Simulation summary

Task: estimate the DFT-LDA result for Ru2LiB2 (P4/mbm).
Answer: calculated E_g 0.00 eV

Task: estimate the HSE06 hybrid DFT result for AgCu3Cl4 (I-42m).
Answer: heat of formation -0.64 eV per atom

Task: estimate the B3PW91 result for PoTeSe4 (P2/m).
Answer: calculated E_g 0.99 eV

Task: estimate the MACE-MPA-0 (machine-learned potential) result for Cd6SSe2Te3 (Pm).
Answer: compression modulus 38 GPa